Y-Nb co-doped m-HfO$_{2}$ (P21/c), 6.25 cat% Y and 6.25 cat% Nb, epitaxially strained to the (001) plane of the polar phase at 0% biaxial strain, in its own lowest-energy orientation, single Hf$_{28}$Y$_{2}$Nb$_{2}$O$_{64}$ SQS by LDA (remark: not checked against measurements) -> tr(ε^S)/3 (static, relative) 18.3, static permittivity normal to the film at fixed strain, with its long axis along the film's normal and its twofold axis in the film's plane 15.0, mean optical dielectric constant 5.10, lowest principal static dielectric constant at constant strain 14.7, middle eigenvalue of the static dielectric tensor at fixed strain 19.5, largest principal static dielectric constant at fixed strain 20.6
HfO$_{2}$ (polar orthorhombic Pca2₁) doped with La on 6.25% of the cation sublattice and charge-balanced by vacancies on 1.56% of O sites, cell and ions relaxed to zero stress, single Hf$_{30}$La$_{2}$O$_{63}$ SQS cell by LDA -> tr(ε^S)/3 (static, relative) 22.0, ε$_{11}$^S (static, a = long axis) 19.8, low-frequency dielectric constant along [010], clamped cell 23.6, static relative permittivity ε$_{r}$ along the polar c-axis at constant strain 22.6
HfO$_{2}$, polar orthorhombic phase (Pca21), under no external stress by PBEsol -> tr(ε^S)/3 (static, relative) 22.3, ε$_{11}$^S (static, a = long axis) 19.9, low-frequency dielectric constant along [010], clamped cell 24.7, static relative permittivity ε$_{r}$ along the polar c-axis at constant strain 22.2
perovskite-phase SrTiO$_{3}$ with Ba occupying 3 of the Sr sites in 4 formula units, lowest arrangement found, (001) film clamped to the lattice of SrVO3, space group P4mm, pseudocubic axes a ≤ b, single domain at 0 K and fixed strain by r2SCAN+rVV10 with PBEsol's Born charges and ε∞ (remark: this method missed its lab check; functionals give different forms of the perovskite cell; for one orientation of the dopants; the cell is polar, so this may be a frozen ferroelectric's response; omits the quantum motion that keeps real SrTiO3 non-polar) -> ⟨ε$_{s}$⟩ 39.3, static out-of-plane permittivity 18.4, static k-value in the a direction 49.8, static relative permittivity along the b axis 49.8, static permittivity parallel to the c axis 18.4
perovskite CaHfO3, (001) film at +2% biaxial strain, space group P21/m, pseudocubic axes a ≤ b, single domain at 0 K and fixed strain by LDA (remark: not checked against measurements) -> ⟨ε$_{s}$⟩ 40.4, static out-of-plane permittivity 22.1, static k-value in the a direction 33.0, static relative permittivity along the b axis 66.1, static permittivity parallel to the c axis 22.1
polar orthorhombic (Pca21) ZrO2 with Gd on 6.25% of the cation sites and compensating vacancies on 1.56% of the O sites, (111) film at -2% biaxial strain, one quasi-random Zr30Gd2O63 cell by r2SCAN+rVV10 (remark: not checked against measurements; the polar phase is strongly distorted) -> tr(ε^S)/3 (static, relative) 30.1, through-thickness static dielectric constant at fixed strain 30.3, mean optical dielectric constant 4.99, ε$_{11}$^S (static, a = long axis) 21.8, low-frequency dielectric constant along [010], clamped cell 29.4, static relative permittivity ε$_{r}$ along the polar c-axis at constant strain 39.0
HfO$_{2}$ (polar orthorhombic Pca2₁) doped with Ca on 3.12% of the cation sublattice and charge-balanced by vacancies on 1.56% of O sites, (001) thin film under -1% biaxial strain, one quasirandom Hf$_{31}$CaO$_{63}$ supercell by r2SCAN+rVV10 (remark: not checked against measurements) -> tr(ε^S)/3 (static, relative) 20.1, through-thickness static dielectric constant at fixed strain 21.3, mean optical dielectric constant 4.68, ε$_{11}$^S (static, a = long axis) 18.0, low-frequency dielectric constant along [010], clamped cell 21.0, static relative permittivity ε$_{r}$ along the polar c-axis at constant strain 21.3
tetragonal (P42/nmc) Hf0.5Zr0.5O2 with Ti on 6.25% of the cation sites, clamped to the polar phase's (111) plane at 0% biaxial strain, in its own lowest orientation, one quasi-random Hf15Zr15Ti2O64 cell by r2SCAN+rVV10 (remark: this method missed its lab check; the tetragonal cell is distorted, and is tetragonal only on average) -> tr(ε^S)/3 (static, relative) 52.2, static permittivity normal to the film at fixed strain, with its fourfold axis at about 55° to the film's normal 39.1, lowest principal static dielectric constant at constant strain 18.7, middle eigenvalue of the static dielectric tensor at fixed strain 45.3, largest principal static dielectric constant at fixed strain 92.7
dysprosium-doped HfO$_{2}$, monoclinic P21/c polymorph, 12.5% cation-site substitution, 3.12% of O sites vacant as compensation, cell and ions relaxed to zero stress, single Hf$_{28}$Dy$_{4}$O$_{62}$ SQS cell by r²SCAN -> tr(ε^S)/3 (static, relative) 17.6, lowest principal static dielectric constant at constant strain 15.2, middle eigenvalue of the static dielectric tensor at fixed strain 18.0, largest principal static dielectric constant at fixed strain 19.6
P42/nmc-phase Hf$_{0.5}$Zr$_{0.5}$O$_{2}$ (tetragonal), epitaxially strained to the (011) plane of the polar phase at +1% biaxial strain, in its own lowest-energy orientation, single Hf$_{16}$Zr$_{16}$O$_{64}$ SQS by r²SCAN (remark: the same calculation in r2SCAN+rVV10 missed its lab check; linear only in small fields; functionals disagree widely) -> tr(ε^S)/3 (static, relative) 57.9, static relative permittivity perpendicular to the film plane, strain held fixed, 4-fold axis lying in the plane 66.8, lowest principal static dielectric constant at constant strain 17.6, middle eigenvalue of the static dielectric tensor at fixed strain 66.8, largest principal static dielectric constant at fixed strain 89.4
polar orthorhombic (space group No. 29) Hf$_{0.5}$Zr$_{0.5}$O$_{2}$ co-substituted with La (3.12% of cation sites) and Al (3.12% of cation sites) plus compensating O-site vacancies (1.56% of O sites), cell and ions relaxed to zero stress, single Hf$_{15}$Zr$_{15}$LaAlO$_{63}$ SQS cell by r2SCAN+rVV10 -> tr(ε^S)/3 (static, relative) 23.2, ε$_{11}$^S (static, a = long axis) 20.8, low-frequency dielectric constant along [010], clamped cell 23.8, static relative permittivity ε$_{r}$ along the polar c-axis at constant strain 24.9
Er-doped tetragonal (P42/nmc) HfO$_{2}$ with Er on 18.8% of cation sites and compensating vacancies on 4.69% of O sites, cell and ions relaxed to zero stress, single Hf$_{26}$Er$_{6}$O$_{61}$ SQS cell by r²SCAN (remark: the same calculation in r2SCAN+rVV10 missed its lab check; the tetragonal cell is distorted, and is tetragonal only on average; the cell is held, and may deform if free; nearer to cubic than to tetragonal) -> tr(ε^S)/3 (static, relative) 29.3, lowest principal static dielectric constant at constant strain 25.7, middle eigenvalue of the static dielectric tensor at fixed strain 27.1, largest principal static dielectric constant at fixed strain 35.0
HfO$_{2}$ (polar orthorhombic Pca2₁) doped with Y on 6.25% of the cation sublattice and charge-balanced by vacancies on 1.56% of O sites, (111) thin film under +1% biaxial strain, one quasirandom Hf$_{30}$Y$_{2}$O$_{63}$ supercell by r²SCAN (remark: not checked against measurements) -> tr(ε^S)/3 (static, relative) 23.0, through-thickness static dielectric constant at fixed strain 21.8, mean optical dielectric constant 4.63, ε$_{11}$^S (static, a = long axis) 19.8, low-frequency dielectric constant along [010], clamped cell 24.6, static relative permittivity ε$_{r}$ along the polar c-axis at constant strain 24.6
anatase TiO2 with 1 N for O and 1 interstitial H in 16 formula units, lowest arrangement found, stress-free, space group Pm, the ideal anatase cell's axes a ≤ b, single domain at 0 K and fixed strain by r2SCAN+rVV10 with PBEsol's Born charges and ε∞ (remark: this method missed its lab check) -> ⟨ε$_{s}$⟩ 47.3, static k-value in the a direction 55.0, static relative permittivity along the b axis 59.0, static permittivity parallel to the c axis 27.8
m-phase HfO$_{2}$ (P21/c) with a silicon content of 6.25% of all cations, epitaxially strained to the (001) plane of the polar phase at 0% biaxial strain, in its own lowest-energy orientation, single Hf$_{30}$Si$_{2}$O$_{64}$ SQS by LDA (remark: not checked against measurements) -> tr(ε^S)/3 (static, relative) 17.1, out-of-plane static dielectric constant at constant strain, long and twofold axes lying in the film plane 20.0, mean optical dielectric constant 4.90, lowest principal static dielectric constant at constant strain 14.6, middle eigenvalue of the static dielectric tensor at fixed strain 16.5, largest principal static dielectric constant at fixed strain 20.1
tetragonal (P42/nmc) HfO2 with Fe on 18.8% of the cation sites and compensating vacancies on 4.69% of the O sites, stress-free, one quasi-random Hf26Fe6O61 cell by r²SCAN (remark: the same calculation in r2SCAN+rVV10 missed its lab check; the tetragonal cell is distorted, and is tetragonal only on average) -> tr(ε^S)/3 (static, relative) 39.9, lowest principal static dielectric constant at constant strain 22.6, middle eigenvalue of the static dielectric tensor at fixed strain 31.9, largest principal static dielectric constant at fixed strain 65.2
Al,Y-codoped t-Hf$_{0.5}$Zr$_{0.5}$O$_{2}$ (P42/nmc) with 3.12% Al and 3.12% Y on the cation sublattice and 1.56% of O sites vacant for charge compensation, cell and ions relaxed to zero stress, single Hf$_{15}$Zr$_{15}$AlYO$_{63}$ SQS cell by PBEsol (remark: the same calculation in r2SCAN+rVV10 missed its lab check; the tetragonal cell is distorted, and is tetragonal only on average) -> tr(ε^S)/3 (static, relative) 40.5, lowest principal static dielectric constant at constant strain 20.7, middle eigenvalue of the static dielectric tensor at fixed strain 42.0, largest principal static dielectric constant at fixed strain 58.8
tetragonal (P42/nmc) HfO2 with Er on 6.25% of the cation sites and compensating vacancies on 1.56% of the O sites, clamped to the polar phase's (001) plane at 0% biaxial strain, in its own lowest orientation, one quasi-random Hf30Er2O63 cell by PBEsol (remark: the same calculation in r2SCAN+rVV10 missed its lab check; the tetragonal cell is distorted, and is tetragonal only on average; linear only in small fields) -> tr(ε^S)/3 (static, relative) 39.0, static relative permittivity perpendicular to the film plane, strain held fixed, 4-fold axis lying in the plane 44.3, lowest principal static dielectric constant at constant strain 23.3, middle eigenvalue of the static dielectric tensor at fixed strain 37.1, largest principal static dielectric constant at fixed strain 56.6
m-ZrO$_{2}$ (space group P21/c) with substitutional La at 3.12% and Y at 3.12% of cation sites plus charge-compensating vacancies at 1.56% of O sites, cell and ions relaxed to zero stress, single Zr$_{30}$LaYO$_{63}$ SQS cell by r2SCAN+rVV10 -> tr(ε^S)/3 (static, relative) 20.1, lowest principal static dielectric constant at constant strain 16.8, middle eigenvalue of the static dielectric tensor at fixed strain 21.2, largest principal static dielectric constant at fixed strain 22.3
Mg-Mo co-doped m-ZrO$_{2}$ (P21/c), 3.12 cat% Mg and 3.12 cat% Mo, cell and ions relaxed to zero stress, single Zr$_{30}$MgMoO$_{64}$ SQS cell by LDA -> tr(ε^S)/3 (static, relative) 20.2, lowest principal static dielectric constant at constant strain 16.4, middle eigenvalue of the static dielectric tensor at fixed strain 21.1, largest principal static dielectric constant at fixed strain 23.1
Ruddlesden-Popper Sr2TiO4 with 1 La for Sr and 1 Al for Ti in 4 formula units, lowest arrangement found, stress-free, space group Pmm2, the ideal Ruddlesden-Popper cell's axes a ≤ b, single domain at 0 K and fixed strain by LDA (remark: the same calculation in r2SCAN+rVV10 missed its lab check) -> ⟨ε$_{s}$⟩ 39.3, static k-value in the a direction 49.4, static relative permittivity along the b axis 49.4, static permittivity parallel to the c axis 19.2
Be-doped rock-salt MgO (4 Be replacing Mg in 16 formula units), one quasi-random cell, (111) film clamped to the lattice of VN, space group P1, pseudocubic axes a ≤ b ≤ c, single domain at 0 K and fixed strain by PBEsol (remark: the same calculation in r2SCAN+rVV10 missed its lab check; for one orientation of the dopants; r2SCAN+rVV10 misses the rise in permittivity seen in real (Be,Mg)O films) -> ⟨ε$_{s}$⟩ 10.1, static out-of-plane permittivity 10.7, static k-value in the a direction 10.3, static relative permittivity along the b axis 9.53, static permittivity parallel to the c axis 10.6
scandium-doped ZrO$_{2}$, monoclinic P21/c polymorph, 6.25% cation-site substitution, 1.56% of O sites vacant as compensation, epitaxially strained to the (001) plane of the polar phase at -2% biaxial strain, in its own lowest-energy orientation, single Zr$_{30}$Sc$_{2}$O$_{63}$ SQS by PBEsol (remark: not checked against measurements) -> tr(ε^S)/3 (static, relative) 19.2, static permittivity normal to the film at fixed strain, with its long axis along the film's normal and its twofold axis in the film's plane 16.5, mean optical dielectric constant 5.28, lowest principal static dielectric constant at constant strain 16.3, middle eigenvalue of the static dielectric tensor at fixed strain 20.2, largest principal static dielectric constant at fixed strain 21.1
Y,Sc-codoped t-ZrO$_{2}$ (P42/nmc) with 6.25% Y and 6.25% Sc on the cation sublattice and 3.12% of O sites vacant for charge compensation, cell and ions relaxed to zero stress, single Zr$_{28}$Y$_{2}$Sc$_{2}$O$_{62}$ SQS cell by r²SCAN (remark: the same calculation in r2SCAN+rVV10 missed its lab check) -> tr(ε^S)/3 (static, relative) 41.0, lowest principal static dielectric constant at constant strain 26.4, middle eigenvalue of the static dielectric tensor at fixed strain 34.4, largest principal static dielectric constant at fixed strain 62.4